DFT results

Crystal & System & Functional & N↑ − N↓ in the atom's Voronoi cell [electrons] & Atomic s spin population ρ$_{s}$ (PAW sphere) [electrons] & p-orbital spin population in the atom's PAW sphere [electrons] & d-projected spin magnetization within the atom's PAW sphere [electrons] \\
\hline
GaAs & Ga–Te defect pair (Ga$_{\mathrm{As}}$–Te$_{\mathrm{As}}$), charge 0, spin 1/2, about Cs symmetry, nucleus: Ga with 1 Ga at 2.39 Å, 2 As at 2.44 Å and 1 Te at 2.77 Å, 2.39 Å from the atom with the most spin & HSE06 & 0.045 & 0.014 & 0.022 & 0.004 \\